First-principles data

According to RPBE, Co diffusion in the Ir bulk (remark: the same calculation in r2SCAN missed its lab check) has a migration energy of the Co–vacancy pair on Ir sites of 2.23 eV.